First-principles data

r²SCAN run on Zr6Mg2CN7 (Fm-3m, cubic) finished: net spin moment = 0.0 μB per atom
HSE06 run on Zn2HgTe3 (Cc, monoclinic) finished: calculated smallest direct band-gap energy E_g,dir = 1.44 eV